First-principles data

Compound	Space group	System	Theory	Result
hexagonal TaTe₂	P6₃/mmc	-	r2SCAN+rVV10	DOS within ~0.4 eV of EF 0.582 states/eV per atom
orthorhombic Pd₅Bi	Cmme	+2.25% uniaxial strain parallel to [100]	DFT-PBEsol	DOS within ~0.4 eV of EF 0.777 states/eV per atom; strain energy 2.748 meV atom⁻¹; tension-positive uniaxial stress 2.309 GPa